DFT results

compound, symmetry, system, method, remark, result
amorphous 1:1:2 indium-gallium-zinc oxide, -, nearest metal to an H on metal at an O vacancy holding one H (charge +1), LAK ΔSCF on r²SCAN geometries, "not checked against measurements; a learned potential made the glass; without the cell's charged background, about 0.2 eV higher per unit of positive charge; some sites include a lasting rearrangement of the glass", "mean Ga 2p core-level binding-energy shift over 9 Ga sites (relative to the Ga mean in the defect-free film) 0.30 eV; lowest Ga 2p binding energy shift among 9 Ga sites with respect to the Ga average in the defect-free film 0.03 eV; highest gallium 2p binding-energy shift among the 9 sites occupied by gallium, with that element's mean in the defect-free film taken as zero 0.60 eV; mean Zn 2p core-level binding-energy shift over 12 Zn sites (relative to the Zn mean in the defect-free film) 0.29 eV; lowest Zn 2p binding energy shift among 12 Zn sites with respect to the Zn average in the defect-free film -0.38 eV; highest zinc 2p binding-energy shift among the 12 sites occupied by zinc, with that element's mean in the defect-free film taken as zero 0.54 eV"
amorphous In-Ga-O with In:Ga = 1:2, -, "Ga atom (neighbours O at 1.85, 1.87 and 1.88 Å; H at 1.60 Å; nearest metal Ga at 3.06 Å; 1.6 Å from the defect) at an O vacancy holding one H (charge +1; as H on metal; the missing O was bonded to 1 In and 2 Ga; nearest metals Ga at 1.8 Å, Ga at 1.9 Å, In at 2.1 Å, Ga at 3.0 Å and Ga at 3.3 Å)", HSE06 ΔSCF on r²SCAN geometries, "not checked against measurements; a learned potential made the glass; without the cell's charged background, about 0.2 eV higher per unit of positive charge", Ga 2p BE shift vs. mean Ga BE of the defect-free film 0.30 eV
amorphous InGaZnO4 capped with amorphous Al2O3, -, Ga atom (bonded to 6 O at 1.88 to 2.11 Å; bonded to the added O; 5.4 Å into the amorphous InGaZnO4 from the interface) at interstitial O (charge -2; 6.4 Å into the amorphous InGaZnO4 from the interface) in a stack, PBEsol ΔSCF on HSE06 geometries, atoms' shifts narrowly missed their lab check; one small model of the interface; includes a wider rearrangement of the stack, "gallium 2p binding energy minus its average over the interior of the amorphous InGaZnO4 lacking the defect -0.82 eV; initial-state (IS) core-level shift ΔEIS of Ga 2p, with the mean binding energy inside the defect-free amorphous InGaZnO4 taken as zero -0.88 eV; final-state contribution to the Ga 2p core-level shift relative to the mean line inside defect-free amorphous InGaZnO4 0.06 eV"
amorphous In-Ga oxide (In:Ga = 2:1), -, "Ga atom (neighbours O at 1.83, 1.86 and 1.91 Å; H at 1.53 Å; nearest metal In at 3.01 Å; 1.53 Å from the defect) at an O vacancy holding two H (charge 0; as two H on metals; the missing O was bonded to 2 In and 2 Ga; nearest metals In at 1.9 Å, Ga at 2.1 Å, In at 2.1 Å, Ga at 2.9 Å and Ga at 3.4 Å)", HSE06 ΔSCF on r²SCAN geometries, not checked against measurements; a learned potential made the glass; includes a lasting rearrangement of the glass, Ga 2p BE shift vs. mean Ga BE of the defect-free film -0.42 eV
amorphous 1:2:1 indium-gallium-zinc oxide, -, "Ga atom (neighbours O at 1.80, 1.84 and 1.92 Å; H at 1.59 Å; nearest metal Ga at 2.79 Å; 1.59 Å from the defect) at an O vacancy holding one H (charge -1; as H on metal; the missing O was bonded to 1 In and 2 Ga; nearest metals Ga at 1.9 Å, In at 2.0 Å, Ga at 2.5 Å, Zn at 2.7 Å and In at 3.1 Å)", r²SCAN ΔSCF, "not checked against measurements; a learned potential made the glass; metals trap two of the electrons, and in HSE06 such forms are almost never as stable as charge +1; includes a lasting rearrangement of the glass; without the cell's charged background, about 0.2 eV higher per unit of positive charge", Ga 2p BE shift vs. mean Ga BE of the defect-free film 0.13 eV
amorphous Ga-Zn-O with Ga:Zn = 5:1, -, "Ga atom (neighbours O at 1.85, 1.88, 1.90 and 1.94 Å; nearest metal Ga at 2.87 Å; 3.09 Å from the defect) at interstitial H (charge +1; as a hydroxyl; nearest metals Ga at 2.4 Å, Zn at 2.5 Å, Ga at 3.0 Å, Ga at 3.1 Å and Ga at 3.2 Å)", LAK ΔSCF on r²SCAN geometries, "not checked against measurements; a learned potential made the glass; without the cell's charged background, about 0.2 eV higher per unit of positive charge", Ga 2p BE shift vs. mean Ga BE of the defect-free film 0.44 eV
wurtzite GaN, P63mc, "Cd on Ga's site next to F on N's site, charge -1, atom: Ga with 1 F at 1.88 Å and 3 N at 1.90 to 1.92 Å, 1.9 Å from the defect", PBEsol ΔSCF on r²SCAN geometries, "such values missed their lab check, which had only other elements", Ga 2p BE shift vs. pristine crystal 0.16 eV
am-Ga2O3, -, "Ga atom (neighbours O at 1.82, 1.85, 1.85 and 1.91 Å; nearest metal Ga at 2.87 Å; 2.93 Å from the defect) at an O vacancy (charge +2; the missing O was bonded to 2 Ga; nearest metals Ga at 2.5 Å, Ga at 2.9 Å, Ga at 3.2 Å, Ga at 3.4 Å and Ga at 3.6 Å)", r²SCAN ΔSCF, "not checked against measurements; a learned potential made the glass; includes a lasting rearrangement of the glass; without the cell's charged background, about 0.2 eV higher per unit of positive charge", Ga 2p BE shift vs. mean Ga BE of the defect-free film 0.72 eV
amorphous In-Ga-Zn oxide (In:Ga:Zn = 3:1:1), -, "Ga atom (with a share of the trapped electrons; neighbours O at 1.88, 1.89 and 2.01 Å; nearest metal In at 2.80 Å; 1.45 Å from the defect) at an O vacancy (charge 0; the missing O was bonded to 2 In, 1 Ga and 1 Zn; nearest metals Ga at 1.4 Å, In at 2.0 Å, In at 2.2 Å, Zn at 2.6 Å and Ga at 3.2 Å)", r²SCAN ΔSCF, not checked against measurements; a learned potential made the glass; it may ionize in a larger cell, Ga 2p BE shift vs. mean Ga BE of the defect-free film -0.66 eV
amorphous Ga-Zn-O with Ga:Zn = 1:5, -, "Ga atom (with a share of the trapped electrons; neighbours O at 1.92, 2.01 and 2.02 Å; nearest metal Zn at 2.70 Å; 1.53 Å from the defect) at an O vacancy holding one H (charge -1; as H on metal; the missing O was bonded to 1 Ga and 2 Zn; nearest metals Ga at 1.5 Å, Zn at 1.5 Å, Zn at 1.9 Å, Zn at 3.1 Å and Zn at 3.2 Å)", LAK ΔSCF on r²SCAN geometries, "not checked against measurements; a learned potential made the glass; it may ionize in a larger cell; metals trap two of the electrons, and in HSE06 such forms are almost never as stable as charge +1; without the cell's charged background, about 0.2 eV higher per unit of positive charge", Ga 2p BE shift vs. mean Ga BE of the defect-free film -0.69 eV
corundum (alumina), -, "pair made of gallium replacing aluminum and zirconium replacing aluminum, charge +1, atom: Ga with 6 O at 1.88 to 2.10 Å, part of the defect", PBEsol ΔSCF on r²SCAN geometries, "such values missed their lab check, which had only other elements", ΔEB(Ga 2p) relative to Ga_Al (q = 0) 0.51 eV
amorphous In-Ga-O with In:Ga = 1:5, -, "Ga atom (neighbours O at 1.88, 1.91, 1.95, 1.98 and 2.03 Å; nearest metal In at 3.05 Å; 2.95 Å from the defect) at interstitial H (charge +1; as a hydroxyl; nearest metals Ga at 2.4 Å, Ga at 2.5 Å, Ga at 2.9 Å, In at 3.0 Å and Ga at 3.1 Å)", LAK ΔSCF on r²SCAN geometries, "not checked against measurements; a learned potential made the glass; includes a lasting rearrangement of the glass; without the cell's charged background, about 0.2 eV higher per unit of positive charge", Ga 2p BE shift vs. mean Ga BE of the defect-free film -0.29 eV
amorphous In3GaZn2O8 capped with amorphous HfO2, -, Ga atom (bonded to 4 O at 1.79 to 1.94 Å; 2.4 Å from the defect's centre; 1.1 Å into the amorphous In3GaZn2O8 from the interface) at an O vacancy (charge +2; 0.5 Å into the amorphous In3GaZn2O8 from the interface) in a stack, r²SCAN ΔSCF on HSE06 geometries, atoms' shifts narrowly missed their lab check; one small model of the interface; includes a wider rearrangement of the stack, gallium 2p binding energy minus its average over the interior of the amorphous In3GaZn2O8 lacking the defect 0.49 eV
amorphous InGa3Zn2O8 capped with amorphous Al2O3, -, Ga atom (bonded to 4 O at 1.85 to 1.92 Å and 1 H at 1.95 Å; bonded to the added H; 1.0 Å into the amorphous InGa3Zn2O8 from the interface) at an O vacancy with added 2 H (charge +2; 0.1 Å into the amorphous Al2O3 from the interface) in a stack, HSE06 ΔSCF, atoms' shifts narrowly missed their lab check; one small model of the interface; includes a wider rearrangement of the stack, Ga 2p chemical shift relative to the same atom in the absence of the defect 0.18 eV
amorphous In-Ga-O with In:Ga = 1:1, -, "Ga atom (neighbours O at 1.83, 1.84, 1.85 and 1.88 Å; nearest metal Ga at 2.81 Å), pristine, quenched model 8", LAK ΔSCF on r²SCAN geometries, not checked against measurements; a learned potential made the glass, Ga 2p BE shift vs. mean Ga BE of the defect-free film -0.02 eV
Al0.25Ga0.75N(0001)–Al2O3 interface structure, -, "Ga atom (bonded to 1 H at 1.66 Å, 3 N at 1.97 to 2.04 Å and 1 O at 2.01 Å; bonded to the added H; 0.8 Å into the Al0.25Ga0.75N from the interface at the Ga face (0001) of Al0.25Ga0.75N) at interstitial H (charge -1; 0.3 Å into the amorphous Al2O3 from the interface at the Ga face (0001) of Al0.25Ga0.75N) in a stack", PBEsol ΔSCF on HSE06 geometries, atoms' shifts narrowly missed their lab check; one small model of the interface; the glass has partly ordered, "Ga 2p chemical shift relative to the same atom in the absence of the defect -0.79 eV; Ga 2p chemical shift due to initial-state effects, relative to the same atom in the defect-free system -0.73 eV; final-state contribution to the Ga 2p core-level shift relative to the same atom without the defect -0.06 eV"
amorphous In-Ga-Zn oxide (In:Ga:Zn = 10:1:1), -, "Ga atom (neighbours O at 1.91, 1.92, 1.99, 2.00 and 2.02 Å; nearest metal In at 3.01 Å), defect-free, quenched sample 6", r²SCAN ΔSCF, not checked against measurements; a learned potential made the glass, Ga 2p BE shift vs. mean Ga BE of the defect-free film -0.01 eV
amorphous Al2O3 on amorphous In3GaZn2O8, -, Ga atom (bonded to 4 O at 1.85 to 1.92 Å; 4.8 Å from the defect's centre; 1.2 Å into the amorphous In3GaZn2O8 from the interface) at an O vacancy with added H (charge +3; 1.2 Å into the amorphous In3GaZn2O8 from the interface) in a stack, HSE06 ΔSCF, atoms' shifts narrowly missed their lab check; one small model of the interface; includes a wider rearrangement of the stack; atoms move off their sites; the passivant doesn't stay bonded at the defect, Ga 2p chemical shift relative to the same atom in the absence of the defect 0.29 eV
amorphous 4:2:3 indium-gallium-zinc oxide, -, metal with a share of the trapped electrons at an O vacancy (charge 0), LAK ΔSCF on r²SCAN geometries, not checked against measurements; a learned potential made the glass; some sites may ionize in a larger cell, "mean Ga 2p core-level binding-energy shift over 11 Ga sites (relative to the Ga mean in the defect-free film) -0.37 eV; lowest Ga 2p binding energy shift among 11 Ga sites with respect to the Ga average in the defect-free film -0.72 eV; highest gallium 2p binding-energy shift among the 11 sites occupied by gallium, with that element's mean in the defect-free film taken as zero -0.07 eV; Ga 2p binding energy shift scatter (1σ, 11 sites where the selected atom is Ga) 0.22 eV"
GaP (gallium phosphide), -, "beryllium replacing gallium, charge -1, atom: Ga with 4 P at 2.35 to 2.37 Å, 3.8 Å from the defect", HSE06 ΔSCF on r²SCAN geometries, "such values missed their lab check, which had only other elements; one k-point can split like atoms by about 0.3 eV", Ga 2p BE shift vs. pristine crystal -0.34 eV
amorphous HfO2 on amorphous InGaZn4O7, -, Ga atom (bonded to 4 O at 1.85 to 1.87 Å; 3.8 Å from the defect's centre; 1.8 Å into the amorphous InGaZn4O7 from the interface) at an O vacancy with added 2 H (charge +4; 2.0 Å into the amorphous InGaZn4O7 from the interface) in a stack, r²SCAN ΔSCF on HSE06 geometries, atoms' shifts narrowly missed their lab check; one small model of the interface; includes a wider rearrangement of the stack; the passivant doesn't stay bonded at the defect, Ga 2p chemical shift relative to the same atom in the absence of the defect 1.00 eV
amorphous 2:1:3 indium-gallium-zinc oxide, -, nearest metal to an H on metal at an O vacancy holding one H (charge -1; with two electrons trapped on metals), HSE06 ΔSCF on r²SCAN geometries, "not checked against measurements; a learned potential made the glass; without the cell's charged background, about 0.2 eV higher per unit of positive charge; most sites may ionize in a larger cell; some sites aren't minima in HSE06; some sites include a lasting rearrangement of the glass; most sites are probably less stable than at charge +1", "mean Ga 2p core-level binding-energy shift over 4 Ga sites (relative to the Ga mean in the defect-free film) -0.06 eV; lowest Ga 2p binding energy shift among 4 Ga sites with respect to the Ga average in the defect-free film -0.26 eV; highest gallium 2p binding-energy shift among the 4 sites occupied by gallium, with that element's mean in the defect-free film taken as zero 0.14 eV; mean In 3d core-level binding-energy shift over 8 In sites (relative to the In mean in the defect-free film) -0.17 eV; lowest In 3d binding energy shift among 8 In sites with respect to the In average in the defect-free film -0.96 eV; highest indium 3d binding-energy shift among the 8 sites occupied by indium, with that element's mean in the defect-free film taken as zero 0.40 eV"
amorphous In-Ga-O with In:Ga = 3:1, -, "Ga atom (with a share of the trapped electrons; neighbours O at 1.86, 1.92 and 2.02 Å; nearest metal In at 2.68 Å; 2.37 Å from the defect) at interstitial H (charge -1; as a hydroxyl; nearest metals Ga at 2.3 Å, Ga at 2.4 Å, In at 2.8 Å, In at 3.0 Å and In at 3.1 Å)", r²SCAN ΔSCF, "not checked against measurements; a learned potential made the glass; it may ionize in a larger cell; metals trap two of the electrons, and in HSE06 such forms are almost never as stable as charge +1; without the cell's charged background, about 0.2 eV higher per unit of positive charge", Ga 2p BE shift vs. mean Ga BE of the defect-free film -0.64 eV
monoclinic ZrO2, P21/c, "F on O's site next to Ga on Zr's site, charge -2, on the O site with 3 Zr at 2.05 to 2.16 Å, atom: Ga with 5 O at 2.05 to 2.62 Å and 1 F at 2.34 Å, part of the defect", HSE06 ΔSCF on r²SCAN geometries, "such values missed their lab check, which had only other elements", ΔEB(Ga 2p) relative to Ga_Zr (q = -1) -2.39 eV